Computed values

compound, space group, case, method, remark, result
clean Ru(0001) surface, -, "reaction Hf(OtBu)4 → C16H35HfO4* + H* (by C-H scission; Hf(OtBu)4 = tetrakis(tert-butoxo)hafnium) at a full inhibitor layer of ethanol (bound by EtOH → C2H5O* + ½ H2; 5.7 per nm²), less one molecule per cell,, A = 1.57 nm² per cell", optB88-vdW//r2SCAN+rVV10, "not checked against measurements; the inhibitors move aside, over an unknown barrier", reaction energy (from the separated reactants to the adsorbed products) -0.50 eV
α-cristobalite SiO2(101) with 4.9 single silanols per nm², -, "reaction BuSH → SBu* + H* (by S-H scission, opening one of the surface's Si-O bonds; BuSH = butanethiol), 1.63 nm² cell, gas at 10 Pa", transition-state theory on HSE06-D3(BJ)//r2SCAN+rVV10, "r2SCAN+rVV10 missed its lab check on sticking probabilities; the product can fall back, so it assumes a further step that takes 1 s; with estimated vibrations", "log10 of the net rate per site in s⁻¹, ignoring competing reactions (150 °C) -25.7; log10 of the net rate per site in s⁻¹, ignoring competing reactions (250 °C) -23.6; log10 of the net rate per site in s⁻¹, ignoring competing reactions (350 °C) -22.2; log10 of the net rate per site in s⁻¹, ignoring competing reactions (450 °C) -21.1"
titanium mononitride (TiN), "Fm-3m, #225", "A step (close-packed, with a square microfacet) on the N-ended (111) surface, vicinal (112), terrace width = 6.9 Å, step height = 1 layer, unreconstructed, minimum-energy edge termination (PBEsol, midpoint μ), CN_min = 3 (N), N deficit vs bulk + terraces = 0.33 atoms/period", RPBE on rescaled PBEsol geometries, such dipoles came out smaller than the few measured ones, step dipole moment per period (positive if it lowers the work function) 1.000 D
"gaseous (N,N'-diisopropylacetamidinato)copper dimer ([Cu(iPr-amd)]2)", -, "C atom (bonded to 3 H and C; C-C 1.51 Å; one of 2 alike), one molecule in free space", RPBE ΔSCF on r2SCAN+rVV10 geometries, "its lab check passed, but lacked some of these elements", "core-level C 1s binding energy (from the vacuum level, calibrated to one measured line) 290.25 eV; core-level C 1s binding-energy shift (relative to C bonded to 4 H in gaseous CH4) -0.59 eV"